Simulation summary

## 4H-SiC, Si$_{\mathrm{C}}$ center, polytype 4H, quasicubic (k) site of the C sublattice, defect charge +1, total spin 1/2, local symmetry ≈ C1
HSE06 results
net spin on all the C atoms: 0.51 electrons
net spin on all the Si atoms: 0.49 electrons